Calculations on an O atom (bonded to 3 Ga at 1.85 to 1.90 Å) in amorphous Ga-Zn oxide (Ga:Zn = 5:1) (defect-free, quenched sample 1) with r2SCAN with semicore states (remark: such values missed their lab check; a learned potential made the glass) yield a quadrupole coupling C_Q of ¹⁷O of 6.35 MHz. With LAK on r2SCAN geometries, we obtain for an O atom (bonded to 2 In and 1 Ga at 1.85 to 2.14 Å) (the lower in coupling of 2 such) in amorphous InGaZnO4 (pristine, quenched model 4) (remark: such values missed their lab check; a learned potential made the glass) a quadrupole coupling C_Q of ¹⁷O of -3.48 MHz. With DFT (r2SCAN), we obtain for an O atom (bonded to 1 In, 1 Ga and 1 Zn; 2.28 Å from the defect) at interstitial H (charge -1; as a hydroxyl; nearest metals Ga at 2.5 Å, Ga at 2.6 Å, In at 2.8 Å, Ga at 3.1 Å and Ga at 3.1 Å) in amorphous In-Ga-Zn-O (In:Ga:Zn = 2:1:1) (remark: such values missed their lab check; a learned potential made the glass; it may ionize in a larger cell; metals trap two of the electrons, and in HSE06 such forms are almost never as stable as charge +1; includes a lasting rearrangement of the glass) a quadrupole coupling C_Q of ¹⁷O of 5.19 MHz and a field-gradient asymmetry η of 0.55. Calculations on an O atom (bonded to 2 In and 1 Zn; to 2 In and 2 Zn without the defect; 3.53 Å from the defect) at an O vacancy (charge +2; the missing O was bonded to 1 Ga and 2 Zn; nearest metals Zn at 2.4 Å, Zn at 2.5 Å, Ga at 2.7 Å, In at 2.9 Å and Ga at 3.4 Å) in amorphous In-Ga-Zn-O (In:Ga:Zn = 5:1:3) with LAK on r2SCAN geometries (remark: such values missed their lab check; a learned potential made the glass) yield a quadrupole coupling C_Q of ¹⁷O of 3.64 MHz. With HSE06 on r2SCAN geometries, we obtain for an O atom (bonded to 4 In at 2.11 to 2.30 Å) (the lower in coupling of 2 such) in amorphous In-Ga-Zn-O (In:Ga:Zn = 10:1:1) (pristine, quenched model 3) (remark: such values missed their lab check; a learned potential made the glass) a quadrupole coupling C_Q of ¹⁷O of 1.23 MHz. Calculations on an O atom (bonded to 1 In and 2 Ga; 3.66 Å from the defect) at interstitial H (charge -1; as a hydroxyl; nearest metals Ga at 2.4 Å, Zn at 2.6 Å, Zn at 2.6 Å, In at 2.8 Å and Ga at 2.9 Å) in amorphous In-Ga-Zn-O (In:Ga:Zn = 2:2:1) with HSE06 on r2SCAN geometries (remark: such values missed their lab check; a learned potential made the glass; it may ionize in a larger cell; metals trap two of the electrons, and in HSE06 such forms are almost never as stable as charge +1) yield a quadrupole coupling C_Q of ¹⁷O of 3.88 MHz. Calculations on an O atom (bonded to 1 Ga and 3 Zn; 2.68 Å from the defect) at an O vacancy holding one H (charge -1; as H on metal; the missing O was bonded to 3 Ga; nearest metals Ga at 1.8 Å, Ga at 1.9 Å, Ga at 2.3 Å, Zn at 3.1 Å and Zn at 3.2 Å) in amorphous Ga-Zn-O with Ga:Zn = 1:1 with LAK on r2SCAN geometries (remark: such values missed their lab check; a learned potential made the glass; metals trap two of the electrons, and in HSE06 such forms are almost never as stable as charge +1) yield a quadrupole coupling C_Q of ¹⁷O of 2.43 MHz. With LAK on r2SCAN geometries, we obtain for an O atom (bonded to 3 Ga; 3.06 Å from the defect) at an O vacancy holding one H (charge +1; as H on metal; the missing O was bonded to 3 Ga; nearest metals Ga at 1.9 Å, Ga at 2.1 Å, Ga at 2.3 Å, In at 3.0 Å and Ga at 3.4 Å) in amorphous In-Ga-O with In:Ga = 1:5 (remark: such values missed their lab check; a learned potential made the glass) a quadrupole coupling C_Q of ¹⁷O of 7.05 MHz.